Calculated properties

transition-state theory on optB88-vdW//r2SCAN+rVV10 run on a-Si3N4 with an areal density of 4.3 per nm² for NH2 and 4.3 per nm² for NH, tetrakis(dimethylamido)hafnium adsorbed on a full inhibitor layer of dichlorodimethylsilane (bound by SiMe2Cl2 + H* → SiC2H6Cl* + HCl; 2.6 per nm²), less one molecule per cell,, 1.16 nm² cell (remark: not checked against measurements; one patch of a glass that a learned potential made; the slab has a lower form; with estimated vibrations) finished: Arrhenius Ea for molecular desorption at 250 °C = 1.02 eV, log10(k_des/s⁻¹) for molecular desorption at 150 °C = 6.9, log10(k_des/s⁻¹) for molecular desorption at 250 °C = 9.3, log10(k_des/s⁻¹) for molecular desorption at 350 °C = 10.8
transition-state theory on optB88-vdW//r2SCAN+rVV10 run on OH-terminated amorphous Al2O3 (7.2 OH nm⁻²), trimethylgallium adsorbed, 1.11 nm² cell (remark: not checked against measurements; includes a surface proton's move; one patch of a glass that a learned potential made; the slab has a lower form) finished: Arrhenius Ea for molecular desorption at 250 °C = 1.11 eV, log10(k_des/s⁻¹) for molecular desorption at 150 °C = 5.1, log10(k_des/s⁻¹) for molecular desorption at 250 °C = 7.6, log10(k_des/s⁻¹) for molecular desorption at 350 °C = 9.4, log10(k_des/s⁻¹) for molecular desorption at 450 °C = 10.6